compound & system & method & remark & lg of the Ru(0001)/chlorinated Si3N4 uptake rate ratio at 150 °C & lg of the Ru(0001)/chlorinated Si3N4 uptake rate ratio at 250 °C & lg of the Ru(0001)/chlorinated Si3N4 uptake rate ratio at 350 °C \\
\hline
bare Ru(0001) versus β-Si3N4(0001) with 6.0 Cl and 6.0 NH per nm² & initial uptake of bis(cyclopentadienyl)ruthenium with no inhibitor, precursor at 10 Pa & transition-state theory on r²SCAN+rVV10 (no better than guessing on published processes) & this method missed its lab check on sticking probabilities; first steps on ideal surfaces, not a film's selectivity; this approach missed its lab check on selectivity; uptake on Ru(0001) may be too high; uptake on chlorinated Si3N4 may be too high & 55.8 & 45.9 & 39.0 \\